{"compound": "Au3Ag2In2Sb3", "space_group": "C2/m, #12", "method": "PBEsol", "volume per atom [Å3/atom]": 22.9}
{"compound": "Sn3SSe5", "space_group": "P3m1, #156", "system": "ε_biax = -1% in the (0001) plane", "method": "PBE+D3(BJ)", "volume per atom [Å3/atom]": 24.8}
{"compound": "Ga2Sb2PAs3", "space_group": "Cm, #8", "method": "PET-OMat-S (machine-learned potential)", "volume per atom [Å3/atom]": 25.3}
{"compound": "AlGa3Sb4", "space_group": "P3m1", "system": "at 2 GPa", "method": "PBE", "volume per atom [Å3/atom]": 28.9}